Task: estimate the ωB97M-V//ωB97X-D3(BJ) result for the gas-phase dissociative ionization e⁻ + Ti(NHMe)(OMe)3 → Ti(NHMe)(OMe)2⁺ + OCH3 + 2 e⁻ (remark: not checked against measurements).
Answer: thermochemical threshold energy at 0 K 10.33 eV